First-principles data

formula  space group  case  method  remark  isotropic ²⁹Si hyperfine coupling a [MHz]  axial ²⁹Si hyperfine coupling b (A∥ = a + 2b) [MHz]
β-Si3N4  P63/m  Si on N's site next to Ti on Si's site, charge +2, spin 3/2, on the N site with 3 Si at a mean 1.74 Å, about Cs symmetry, nucleus: Si with 4 N at 1.73 to 1.75 Å, 4.14 Å from the atom with the most spin, mean of 2 alike  HSE06  the ground state is unsure; the isotropic part lacks core polarization  -6.06  -0.50
silicon-I  -  Ga-Cr pair (Ga(Si)–Cr(i)), charge +1, spin 2, about Cs symmetry, nucleus: Si with 3 Si at 2.35 to 2.38 Å, 1 Ga at 2.53 Å and 1 Cr at 2.66 Å, 2.66 Å from the atom with the most spin, mean of 2 alike  PBEsol on HSE06 geometries  the isotropic part lacks core polarization  4.65  1.99